Zn on a β-Ga2O3(001) substrate | r²SCAN with HSE06 band edges (remark: this method failed its lab check) | Schottky barrier height for electrons: 0.65 eV | Schottky barrier height for holes: 3.53 eV
a-ZrO2 with a crystalline TaZrN2 metal gate, with 7 interfacial O atoms per nm² | r2SCAN (remark: a learned potential made the glass) | vacuum work function of the electrode cleaved from the insulator: 5.320 eV
Mo0.25W0.75Se2/PtSeS heterobilayer | HSE06 with r²SCAN's spin-orbit shift | calculated band gap of PtSeS: 2.111 eV | calculated band gap of Mo0.25W0.75Se2: 1.741 eV
Sc2O3(110)/Mo(110) interface | r²SCAN+rVV10 | interlayer distance at the interface: 1.78 Å
Ni3Ge on diamond(001) | r2SCAN | γ_int: 3.26 J/m^2
Pm-3m YPd3(110) on Fd-3m Gd2Ti2O7(110) | r²SCAN+rVV10 with HSE06 band edges (remark: this method failed a lab check: a barrier's change between two metals on one substrate; 4f levels left out) | Schottky barrier height for electrons: 0.84 eV | Schottky barrier height for holes: 3.65 eV
Pd(111) on ZnF2(100) (rutile structure) | r²SCAN+rVV10 (remark: this method failed a lab check: a work of adhesion's change between two substrates) | W_sep: 0.58 J/m^2 | work of adhesion (lesser of the work of separation and twice the metal surface energy): 0.58 J/m^2 | Young's contact angle: 134 deg
InAs(110) (F-43m)/InGaSb2(112) (P-4m2) [zincblende (110)] stack, coincidence cell 2 | r²SCAN+rVV10 with HSE06 band edges (remark: not checked against measurements) | hole barrier from InAs into InGaSb2: -0.64 eV | electron barrier from InGaSb2 into InAs: -0.46 eV
Pn-3m SiC2N4(100), distorted by relaxation, on I4/mmm WSi2(001) | r²SCAN+rVV10 (remark: this method missed its lab check) | bulk ε∞ of the film material along the surface normal: 2.49
HfO2(011) (Pbca) deposited on Au(111) (Fm-3m) | r²SCAN+rVV10 (remark: this method missed its lab check) | bulk static dielectric constant of the film material along the film normal: 19.6 | bulk ε∞ of the film material along the surface normal: 4.79
RhSi on Si(111), with segregated Pt | r²SCAN with HSE06 band edges (remark: this method failed its lab check) | Schottky barrier height for electrons: 0.71 eV | Schottky barrier height for holes: 0.41 eV
Zn0.1875Cd0.125Mg0.6875Se/ZnSeTe (Te fraction 0.5) interface grown on InP(001) | HSE06 with spin–orbit coupling | electron barrier from Zn0.1875Cd0.125Mg0.6875Se into ZnSe0.5Te0.5: 0.166 eV | hole barrier from Zn0.1875Cd0.125Mg0.6875Se into ZnSe0.5Te0.5: -1.133 eV | calculated band gap of Zn0.1875Cd0.125Mg0.6875Se: 2.905 eV | calculated band gap of ZnSe0.5Te0.5: 1.938 eV